First-principles data

α-cristobalite SiO2(101) with 4.9 single silanols per nm², O atom (in CHFeO2; bonded to C and Fe; accepting an H bond from O; one of 2 alike) of the adsorbed product of the step O-Fe(C5H5)* + HCOOH → O-Fe(O2CH)* + CpH (earlier: FeCp2 binds at O-H and loses Cp as CpH), coverage 0.61 per nm² by r2SCAN ΔSCF on r2SCAN+rVV10 geometries (remark: its lab check passed, but had no case like this; the product may have lower forms; less sure, as electrons probably drifted into a level that the hole pulls down) => BE(O 1s) relative to E_vac of the surface prior to adsorption (single-line experimental calibration) 538.02 eV, ΔBE(O 1s) vs. the substrate peak 0.05 eV, final-state contribution to the O 1s core-level shift relative to the substrate peak -0.03 eV
bare (101) surface of anatase TiO2, S atom (bonded to 2 H, and to Ti of the surface; donating 2 H bonds to O) of intact adsorbed H2S, adsorbed at an areal density of 0.86/nm² by r2SCAN on r2SCAN+rVV10 geometries => initial-state Bader charge of S (no core hole) -0.02 e, Bader charge of S with the core hole (hole charge included) -0.07 e, ΔN_Bader of the adsorbate (core-hole state minus ground state, overestimates charge transfer) 0.20
monoclinic Ga2O3, vacancy–calcium complex (V_Ga–Ca_Ga), first Ga site 4-coordinate by O, mean 1.84 Å, second Ga site 6-coordinate by O, mean 2.00 Å, spin-only moments 0 μB (charge -2) and 1 μB (charge -3), charge -2 in a higher-lying local minimum by DD-r2SCAN (remark: one charge is never the lowest (negative U); may be a broken-symmetry spin state; the pair isn't bound at some charges; an unsure charge correction; the host also self-traps holes; from an extrapolated curve; such barriers missed their lab check, and real ones can be far lower) => hole capture barrier Eb (classical, CCD, initial charge state q = -3) 0.30 eV
individual O atom on the (10-10) surface of Ru by GGA-PBEsol => d_min(adatom–Ru) at the lowest-energy adsorption site 2.01 Å, had at the global-minimum site (zero at the clean surface's outermost atom) 1.09 Å, net Bader charge at the lowest-energy adsorption site -0.83 e, size of the adatom's Hirshfeld spin moment at its lowest-energy binding site 0.00 μ_B
AlSb (F-43m) with Sn on 6.25% of the Al sites (1.1×10²¹ cm⁻³), periodic array of neutral dopants, at the undoped r2SCAN+rVV10 lattice, no spin-orbit coupling by TASK on r2SCAN geometries (remark: not checked against measurements) => net magnetisation per impurity atom 0.80 μ_B, Sn magnetic moment 0.09 μ_B, magnetic moment on the ligands of Sn 0.33 μ_B
m-HfO2, tin–sulfur complex (Sn_Hf–S_O), charge +2, on the O site with 3 Hf at 2.04 to 2.14 Å, atom: S with 1 O at 1.72 Å and 4 Hf at 2.48 to 3.30 Å, part of the defect by HSE06 ΔSCF on r2SCAN geometries (remark: such values missed their lab check, which had only other elements) => S 2p binding energy minus that of sulfur substituting for oxygen in charge state 0 3.22 eV
Ga1 N1, rhenium substitutional on gallium, q = +2, 2 unpaired e⁻, directional avg., excl. free-carrier scattering by PBEsol (partly with r2SCAN force constants) + T-matrix and Boltzmann transport (remark: the same calculation in r2SCAN missed its lab check on dopants that give free carriers; the defect's scattering is probably a little low; leaves out scattering by the defect's spin or reorientation; from a small supercell, whose images affect the defect strongly) => phononic thermal conductivity at 300 K with 1 × 10¹⁷ defects per cubic centimeter 224 W/m·K, lattice thermal conductivity κL (300 K, 1e18 defects/cm³) 216 W/m·K, lattice thermal conductivity κl (300 K, 1e19 defects/cm³) 172 W/m·K, lattice thermal conductivity (LTC) with 1 × 10^20 defects/cm^3 at T = 300 K 83.2 W/m·K, phonon thermal conductivity at 300 K and a defect density of 1 × 10²¹ cm⁻³ 28.5 W/m·K
amorphous In-Ga-Zn-O (In:Ga:Zn = 3:2:1), O atom (bonded to 2 In and 1 Ga; 3.64 Å from the defect) at interstitial H (charge -1; as H on metal; nearest metals Zn at 1.6 Å, In at 1.9 Å, In at 2.8 Å, Ga at 3.1 Å and In at 3.4 Å) by r2SCAN meta-GGA (remark: not checked against measurements; a learned potential made the glass; usually not the lowest form at this charge; includes a lasting rearrangement of the glass; without the cell's charged background, about 0.2 eV higher per unit of positive charge; with the core hole its sign may differ) => initial-state ΔBE(O 1s) vs. the O mean in the defect-free film 0.01 eV, initial-state ΔBE(O 1s) vs. the same atom without the defect -0.04 eV
Si/Sn co-doped tetragonal ZrO2 (P42/nmc) with 3.12% Si and 3.12% Sn on the cation sites, zero stress, one Zr30SiSnO64 special quasirandom structure (SQS) by DFT-LDA (remark: the same calculation in r2SCAN+rVV10 missed its lab check) => one third of the trace of the static dielectric tensor at fixed strain 36.4, ε_min^S (static, smallest principal value) 23.2, intermediate principal static dielectric constant at constant strain 42.0, maximum principal value of the clamped static dielectric tensor (constant strain) 44.1
tetragonal (P42/nmc) ZrO2 with Al on 12.5% of the cation sites and compensating vacancies on 3.12% of the O sites, with the dopants filling adjacent cation planes in turn, normal to the polar phase's c axis, stress-free, Zr28Al4O62 cell by r2SCAN meta-GGA (remark: the same calculation in r2SCAN+rVV10 missed its lab check; the polar phase is strongly distorted; the tetragonal cell has distorted in this method) => energy referenced to the polar Pca21 structure -17.4 meV per formula unit
non-crystalline WO3, reaction W-O + NH3 → W-NH2 + H-O of one molecule with one W-O bond, one bond chosen as representative, 1.93 Å long, coordination 6 O at the attacked W and 2 W at the leaving O, angle at that O 109° by transition-state theory on r2SCAN+rVV10 (remark: not checked against measurements; a learned potential made the glass; its cells are open ones, with large voids; the search is unsure in glasses with a metal; the attacked bond doesn't fully break; no tunnelling or back reaction) => log10(k/s⁻¹) at 400 °C, with the molecule already next to the bond 3.4, log10 of the reaction rate per bond in s⁻¹ at 400 °C, in equilibrium with the gas at 1 bar 0.6, log10(k/s⁻¹) at 900 °C, with the molecule already next to the bond 7.5, log10 of the reaction rate per bond in s⁻¹ at 900 °C, in equilibrium with the gas at 1 bar 2.6
4H-SiC (space group P63mc, no. 186), phosphorus–chlorine complex (P_Si–Cl_C), 4H polytype, charge +1, spin 1/2, on the hexagonal site of C and the hexagonal site of Si, about Cs symmetry, nucleus: Cl with 3 Si at 2.20 to 2.46 Å, part of the defect, 2.46 Å from the atom with the most spin by HSE06 hybrid DFT (remark: the isotropic part lacks core polarization; in a test radical the isotropic part was over 25% off the all-electron value) => ³⁵Cl principal hyperfine coupling constant of smallest magnitude 66.3 MHz, ³⁵Cl principal hyperfine coupling constant of intermediate magnitude 66.9 MHz, chlorine-35 hyperfine interaction principal value of greatest magnitude 73.2 MHz
otherwise bare GaAs(110), reaction AsH3(g) + CH3* → AsH2* + CH4(g) (exchange with a surface group; the molecule's H atom bonds to the surface group's C atom, and the rest of the molecule stays on the surface) at a surface Ga atom, As-H at a neighbouring site, 1.35 nm² periodic surface cell by ωB97M-V//r2SCAN+rVV10 (remark: not checked against measurements) => energy change on going from the separated reactants to the separated products -0.87 eV, energy change from separated reactants to products still adsorbed on the surface -1.14 eV
single oxygen adatom on the bare NiSi(010) surface indexed in the Pnma setting with b as the smallest lattice parameter by r2SCAN+rVV10 (remark: this method missed its lab check on barriers; probably depends on the cell's size; the thin slab distorts; the surface is metastable, as it has a lower form) => hopping diffusion barrier E_hop along the next-easiest direction after the easiest 2.923 eV
Al3 Ru2 (space group I4/mmm, no. 139), molybdenum substitutional on ruthenium by PBEsol on r2SCAN geometries (remark: not checked against measurements) => solution energy of Mo relative to bulk Mo and bulk Ru 1.90 eV
SiHI2OH + H2O → SiI2(OH)2 + H2 protolysis transition state in the gas phase, S = 0 pathway by ωB97X-D3(BJ) => abs(ν_imag) 1376 cm⁻¹, bond length d_Si–H of the additional bond between the two reacting species 1.85 Å, Mayer bond order of the additional Si–H bond between the two reactants 0.18, Hirshfeld charge of the first reactant fragment -0.16 e
amorphous In-Ga-Zn oxide (In:Ga:Zn = 1:1:2), Zn atom (bonded to 5 O; 3.73 Å from the defect) at an O vacancy holding one H (charge -1; as H on metal; the missing O was bonded to 2 In and 2 Zn; nearest metals Zn at 1.7 Å, Zn at 2.0 Å, In at 2.1 Å, In at 2.1 Å and In at 3.1 Å) by HSE06 on r2SCAN geometries (remark: such values missed their lab check; a learned potential made the glass; it may ionize in a larger cell; metals trap two of the electrons, and in HSE06 such forms are almost never as stable as charge +1) => C_Q(⁶⁷Zn) 17.0 MHz
baddeleyite (ZrO2), vacancy–niobium complex (V_O–Nb_Zr), charge 0, spin 1/2, on the O site with 4 Zr at a mean 2.21 Å, about C1 symmetry, nucleus: Nb with 6 O at 2.04 to 2.26 Å, part of the defect and with the most spin by DD-PBE0 on HSE06 geometries (remark: transition-metal guests' couplings missed their lab check; the orbital term is left out, and may be large) => axial part (A∥ − A_iso)/2 of the niobium-93 hyperfine tensor -89.0 MHz
α-Al2O3 (space group R-3c, no. 167), lanthanum–hafnium complex (La_Al–Hf_Al), charge +2, spin 1/2, about C1 symmetry, nucleus: La with 11 O at 2.13 to 3.06 Å, part of the defect, 4.13 Å from the atom with the most spin by HSE06 hybrid DFT (remark: the isotropic part lacks core polarization) => smallest-magnitude principal value of the ¹³⁹La hyperfine tensor -2.70 MHz, lanthanum-139 principal hyperfine constant A2 (second largest in magnitude) -3.31 MHz, ¹³⁹La A-tensor principal component (largest in magnitude) 141 MHz
Cl transfer to the surface (SiHCl3* → SiHCl2* + Cl*) on the Si-terminated (112) slab of tetragonal WSi2 with a preadsorbed F layer of 14.5 atoms nm⁻², surface cell area 1.24 nm² by optB88-vdW//rev-vdW-DF2 (remark: the same calculation in rev-vdW-DF2 missed its lab check on clean surfaces' barriers; the layer has a lower arrangement that the search missed; the surface itself rearranges; counts from the reactant's rearranged layer; the top may be too high, as its layer is in a higher form than the reactant's; may include a further rebuilding of the surface; only an estimate, as no saddle converged; it binds differently on the clean surface) => change in transition-state energy from the clean surface, with both energies relative to the gas 1.55 eV
amorphous In-Zn-O with In:Zn = 1:5, Zn atom (bonded to 5 O at 1.95 to 2.49 Å), defect-free quenched configuration #6 by r2SCAN meta-GGA (remark: such values missed their lab check; a learned potential made the glass; the sign means little, as η is near 1) => C_Q(⁶⁷Zn) 16.5 MHz, electric field gradient asymmetry parameter 0.92
CH2CCHCCH2* → CH2CCCCH2* + H* on the Sc/Si-terminated ScSi(010) surface (lattice constants c < a < b) by rev-vdW-DF2 => r(C···H) of the scissile bond in the transition structure 1.57 Å, absolute value of the transition-state imaginary frequency, frozen slab 938 cm⁻¹, Bader charge on the adsorbate in the transition state (net) -2.36 e, change in forward activation energy on including zero-point energy -0.07 eV
an adlayer of CH3CH(CH2)CH3 on Al-terminated NiAl(100), 1.0 nm² cell by rev-vdW-DF2 (remark: not checked against measurements; a forced packing, past saturation) => average formation energy per adsorbed species at 6.0 per square nanometre, relative to CH4 and H2 in the gas phase 2.42 eV, average formation energy per adsorbed species at 7.0 per square nanometre, relative to CH4 and H2 in the gas phase 3.08 eV, average formation energy per adsorbed species at 8.0 per square nanometre, relative to CH4 and H2 in the gas phase 4.20 eV
molecular N2 at an interstitial site in a-In-Ga-O (In:Ga atomic ratio 1:1), next to a void, where at charge 0 it settles as molecular N2, both N atoms lacking metal bonds, Fermi level at the bottom of the conduction band, N2 gas as the reference state by HSE06 hybrid DFT (remark: a learned potential made the glass; not checked against measurements; without dispersion; one site in one model; includes a lasting rearrangement of the glass) => ΔEf (charge 0) 1.32 eV